| Formula | Symmetry | System | Functional | Remark | Result | measured |
|---|---|---|---|---|---|---|
| NbV6Mo2 | C2/m, monoclinic | - | PET-MAD-S 1.6 (machine-learned potential) | - | Voigt–Reuss–Hill shear modulus 48.65 GPa; Hill-averaged Young's modulus 132.4 GPa; VRH Poisson's ratio 0.361; v_L (polycrystal) 5.467 km s⁻¹; speed of sound (shear waves, polycrystal) 2.549 km s⁻¹; Debye temperature from elastic wave velocities 350.0 K | - |
| Sr2Rh | - | (111)-cut slab, about 8 Å thick, with Na for the outermost Sr | DFT (r2SCAN) | - | ionization potential 3.06 eV | - |
| Au2Zn2In | I4/mmm, tetragonal | In-site Ge, 1 in 5 | DFT (PBEsol) | - | substitutional energy 0.53 eV | - |
| Ni5InP | P4/mmm, tetragonal | - | vdW-DF-cx | - | density of states within about 0.4 eV of the Fermi energy 0.429 states/eV per atom | - |
| FeCr2S4 | C2/m, monoclinic | (010) facet, 6.2 Å film | DFT (PBEsol) | doubtful | ⟨d_NN⟩ 2.157 Å; extent of the slab's atomic coordinates along the surface normal 5.507 Å; closest atom–atom distance 2.100 Å | - |
| In3GaSe2S2 | Pm | As substituting for S (site 1 of 4), 1 in 8 | rVV10 | - | substitutional energy 1.59 eV | - |
| FeZnSnO4 | Imma, orthorhombic | - | DFT (r2SCAN) | - | a-axis lattice constant 5.967 Å; lattice parameter b 6.268 Å; c lattice constant 8.791 Å | - |
| NaCl-type InAs | - | (110) facet, 8.0 Å film | r²SCAN+SOC | - | surface energy 0.54 J/m^2 | InAs (F-43m): surface energy = 0.43 J/m² (single crystal, (110) face, indentation) |
| HfTiNbSi6 | Cm, monoclinic | - | DFT (r2SCAN) | - | a-axis lattice constant 25.66 Å; lattice parameter b 3.213 Å; c lattice constant 3.282 Å | - |
| BaCa3Sr2Fe2O12 | P-4 | - | DFT (r2SCAN) | doubtful | density of states within about 0.4 eV of the Fermi energy 0.242 states/eV per atom; spin polarisation of the electronic states near the Fermi level -83.94 % | - |
| wolframite-type ScTaO4 | - | Sc-site vanadium, 1 in 4 | PBEsol+SOC | - | total spin moment m_s of the cell 1.998 Bohr magnetons; largest local magnetic moment (spin contribution) 1.769 Bohr magnetons; maximum absolute site-resolved orbital moment m_orb 0.086 Bohr magnetons | - |
| Mg3Se2S | Pm, monoclinic | - | DFT (PBEsol) | - | electron effective mass m* 0.21 m₀ | - |
| BaMgO2 | Pnma, orthorhombic | - | DFT (PBEsol) | without LO-TO splitting | top zone-centre optical mode 673 cm⁻¹ | - |
| PdZnF6 | R-3 | (11-20) surface, 10.0 Å film | HISS | - | ionization potential 11.40 eV | - |
| CdAt2 | R-3m, rhombohedral | - | rVV10 | without LO-TO splitting | top zone-centre optical mode 114 cm⁻¹ | - |
| Mn2Al | I4/mmm, tetragonal | (101) facet, 10.5 Å film | DFT (r2SCAN) | doubtful | density of states within about 0.2 eV of the Fermi energy 1.084 states/eV per atom | - |